DFT results

## AgPbCl3 [Pm]
r²SCAN results
lowest zone-centre optic mode frequency (negative when imaginary): 30.67 cm⁻¹
average ε∞: 3.425
n∞ (orientational average): 1.851

## ordered Sc3Ta0.5Nb0.5O [Fm-3m]
HSE06 results
lowest zone-centre optic mode frequency (negative when imaginary): -84.39 cm⁻¹

## SrCaZnGa [Amm2]
PBEsol results
lowest zone-centre optic mode frequency (negative when imaginary): 101.8 cm⁻¹

## FeAu [P4/nmm]
HSE06 results
lowest zone-centre optic mode frequency (negative when imaginary): 49.53 cm⁻¹

## ordered Ba0.5Ca0.5NiSi [P4mm]
HSE06 results
lowest zone-centre optic mode frequency (negative when imaginary): 82.58 cm⁻¹

## CaMn2As2 [P-3m1]
HSE06 results
remark: not the ground state
lowest zone-centre optic mode frequency (negative when imaginary): 94.27 cm⁻¹

## HfRuNiSi2 [I-4m2]
GAM results
lowest zone-centre optic mode frequency (negative when imaginary): 161.9 cm⁻¹

## half-Heusler ScPtSb [F-43m], -2% biaxial strain in the (110) plane
r²SCAN results
lowest zone-centre optic mode frequency (negative when imaginary): 154.2 cm⁻¹
isotropic average of the lattice thermal conductivity tensor at 300 K: 13.80 W/m-K
isotopically pure lattice thermal conductivity κ_pure at 300 K, averaged over x, y and z: 13.90 W/m-K

## NaAsS2 [R-3m]
PBEsol results
lowest zone-centre optic mode frequency (negative when imaginary): 71.80 cm⁻¹
average ε∞: 11.12
n∞ (orientational average): 3.335

## ordered Mo0.5W0.5V2 [F-43m]
MACE-MPA-0 (machine-learned potential) results
lowest zone-centre optic mode frequency (negative when imaginary): 121.9 cm⁻¹

## CdGaSn2 [P4/mmm]
optPBE-vdW results
lowest zone-centre optic mode frequency (negative when imaginary): 32.73 cm⁻¹

## Au4Cu3 [I4/mmm]
PBEsol results
lowest zone-centre optic mode frequency (negative when imaginary): 51.39 cm⁻¹